Simulation summary

* Mg2Co12As7 (space group P-6): r²SCAN (ρλ)_max (worst transport axis) 103 ×10⁻¹⁶ Ω m², spin polarization of the current 60 %
* Sr2Au7In2 (space group C2/m): r²SCAN (ρλ)_max (worst transport axis) 24.6 ×10⁻¹⁶ Ω m²
* HfTi2B6 (space group P6/mmm): r²SCAN (ρλ)_max (worst transport axis) 26.1 ×10⁻¹⁶ Ω m²
* LaMgCu2Ge2 (space group P-3m1): r²SCAN (ρλ)_max (worst transport axis) 17.4 ×10⁻¹⁶ Ω m²
* HfCu4Zn4 (space group I4/mmm): r²SCAN (ρλ)_max (worst transport axis) 18.6 ×10⁻¹⁶ Ω m²
* Pd14PtZn (space group Amm2): r²SCAN (ρλ)_max (worst transport axis) 12.5 ×10⁻¹⁶ Ω m², spin polarization of the current 13 %
* LaRuSn3 (space group I4mm): r²SCAN (ρλ)_max (worst transport axis) 29.4 ×10⁻¹⁶ Ω m²
* Ti8Mo2Os (space group C2/m): r²SCAN (ρλ)_max (worst transport axis) 17.5 ×10⁻¹⁶ Ω m²
* BaAl2Ge2 (space group I4/mmm): r²SCAN (ρλ)_max (worst transport axis) 116 ×10⁻¹⁶ Ω m²
* Zr2Ti3Bi2 (space group C2/m): r²SCAN (ρλ)_max (worst transport axis) 64.3 ×10⁻¹⁶ Ω m²
* Y4Ta2Al3C3 (space group C2/c): r²SCAN (ρλ)_max (worst transport axis) 85.5 ×10⁻¹⁶ Ω m²
* LaCu2In4 (space group Pnma): r²SCAN (ρλ)_max (worst transport axis) 37.5 ×10⁻¹⁶ Ω m²